First-principles data

* Fe + Ba system (two neutral atoms in free space), lowest electronic state found, classical scattering, repulsive part of the potential, vs. center-of-mass energy: scalar-relativistic r2SCAN (remark: not checked against measurements) momentum-transfer cross section (at 100 eV) 4.14 Å², momentum-transfer cross section (at 300 eV) 2.70 Å², momentum-transfer cross section (at 1000 eV) 1.52 Å², momentum-transfer cross section (at 3000 eV) 0.804 Å²
* Al in the fcc-Cu Σ9(111)/(-1-15)[1-10] asymmetric tilt GB, substitutional at a Cu site 3.4 Å from the GB plane, one solute per 1.00 nm²: DFT-r2SCAN (remark: this method missed its lab check) segregation energy from a substitutional site in bulk Cu (negative if bound) -0.02 eV
* gaseous AgCl(C2H4), name: chloro(ethylene)silver: ωB97X-D3(BJ) Hirshfeld charge on the Ag atom 0.34 e, Hirshfeld charge on the Cl atom -0.45 e, Hirshfeld charge on the ethylene ligand 0.11 e
* ordered Hf0.5Zr0.5O2 (Pc, No. 7), Hf-site Si (Si_{Hf}), polar orthorhombic phase, Hf and Zr in alternate (001) planes, charge +1, spin 1/2, about C1 symmetry, nucleus: Hf with 7 O at 2.04 to 2.22 Å, 2.04 Å from the atom with the most spin: DD-PBE0 on HSE06 geometries (remark: the isotropic part lacks core polarization) isotropic ¹⁷⁷Hf hyperfine coupling a -25.6 MHz, axial ¹⁷⁷Hf hyperfine coupling b (A∥ = a + 2b) 0.56 MHz
* perovskite-type SrTiO3 in which hafnium replaces 1 of the titanium atoms in 4 formula units, coherent epitaxial (001) film on SrRuO3 substrate, space group P1, axes a_pc ≤ b_pc: DFT-PBEsol (remark: not checked against measurements; functionals give different space groups; for one orientation of the dopants; the cell is polar, so this may be a frozen ferroelectric's response; omits the quantum motion that keeps real SrTiO3 non-polar; includes local shifts around the defects) ionic polarization from formal charges 10.4 μC/cm²
* amorphous Si3N4 with 4.3 NH2 and 4.3 NH per nm², reaction RuCpEt(CO)2 → RuC9H10O2* (in which the surface's Si-N bond parts; RuCpEt(CO)2 = dicarbonyl(cyclopentadienyl)(ethyl)ruthenium) at a full inhibitor layer of acetylacetone (enol) (bound by Hacac + NH2* → C5H7O2* + NH3; 3.4 per nm²), 1.16 nm² cell, gas at 10 Pa: transition-state theory on rev-vdW-DF2//r2SCAN+rVV10 (remark: not checked against measurements; from a constrained structure, not a true saddle; its edge-sharing tetrahedra may be unusually reactive; one patch of a glass that a learned potential made; the slab has a lower form; with estimated vibrations) log10 of the rate constant of the reaction from the adsorbed state in s⁻¹ (250 °C) -40.1
* gaseous SnCl3(NH2), name: amidotrichlorotin: ωB97M-V//ωB97X-D3(BJ) N 2p share of the orbital emptied by vertical ionization 83 %, Cl 3p share of the orbital emptied by vertical ionization 12 %, root-mean-square radius of the orbital emptied by vertical ionization 1.6 Å
* a-HfO2/a-Al2O3 stack, Al atom (bonded to 4 O at 1.75 to 1.80 Å; 1.6 Å from the defect's centre; 0.9 Å into the amorphous Al2O3 from the interface) at an O vacancy (charge +2; 1.0 Å into the amorphous Al2O3 from the interface) in a stack: PBEsol ΔSCF on HSE06 geometries (remark: atoms' shifts narrowly missed their lab check; one small model of the interface; includes a wider rearrangement of the stack; the frozen core made Al's shifts 12% off in test molecules) core-level Al 2p binding-energy shift (relative to the same atom without the defect) 0.66 eV, initial-state part of the Al 2p shift (relative to the same atom without the defect) 0.68 eV, final-state (screening) part of the Al 2p shift (relative to the same atom without the defect) -0.02 eV
* CuAl2 (I4/mcm, No. 140), pair of substitutional titanium (replacing aluminum) and interstitial carbon atoms, θ phase, 96-atom host supercell: PBEsol on rescaled r2SCAN geometries (remark: not checked against measurements; the interaction reaches far, so further shells and periodic images may matter; may not be converged with the k-mesh; only an order of magnitude, with no vibrational entropy) log10 of the equilibrium pairing constant (the pairs' concentration over the product of the lone atoms', all per host atom, in dilute solution at 100 °C) 4.3, log10 of the equilibrium pairing constant (the pairs' concentration over the product of the lone atoms', all per host atom, in dilute solution at 400 °C) 2.9
* layered hexagonal (held flat) AlN, clamped to the wurtzite phase's (0001) plane at +1% biaxial strain: DFT-PBEsol (remark: the same calculation in HSE06 missed its lab check) calculated band gap 3.54 eV
* a-InGaZnO4, Ga atom (bonded to 4 O; 2.98 Å from the defect) at an O vacancy holding one H (charge +1; as H on metal; the missing O was bonded to 1 In and 2 Zn; nearest metals Zn at 2.0 Å, In at 2.1 Å, Zn at 2.3 Å, Ga at 2.8 Å and Ga at 3.0 Å): HSE06 on r2SCAN geometries (remark: such values missed their lab check; a learned potential made the glass) quadrupole coupling C_Q of ⁷¹Ga 15.4 MHz
* random zinc-blende Al0.5In0.5As alloy: DFT-r2SCAN mean Bader charge of Al 2.09 e, mean Bader charge of In 0.85 e, mean Bader charge of As -1.47 e
* C (Fd-3m), O on C's site next to a vacancy of C, charge 0, spin 1, about C3v symmetry, nucleus: C with 4 C at 1.50 to 1.56 Å, 1.5 Å from the atom with the most spin, mean of 6 alike: DFT-HSE06 isotropic ¹³C hyperfine coupling a -6.88 MHz, axial ¹³C hyperfine coupling b (A∥ = a + 2b) 1.10 MHz, net spin on the atom (in its Voronoi cell) 0.004 electrons, net s spin on the atom (in its PAW sphere) -0.002 electrons, net p spin on the atom (in its PAW sphere) -0.007 electrons
* single O adatom on the Ag(111) surface: RPBE (remark: not checked against measurements) adsorption energy from the free atom (negative if bound) -3.030 eV
* amorphous In-Ga-Zn oxide (In:Ga:Zn = 10:1:1), Zn atom (bonded to 4 O at 1.91 to 2.13 Å), defect-free, quenched sample 1: DFT-r2SCAN (remark: such values missed their lab check; a learned potential made the glass) quadrupole coupling C_Q of ⁶⁷Zn 28.6 MHz, field-gradient asymmetry η 0.25
* gaseous PtOCl2, name: dichlorooxoplatinum: ωB97M-V//ωB97X-D3(BJ) (remark: not checked against measurements) anion vertical detachment energy 4.16 eV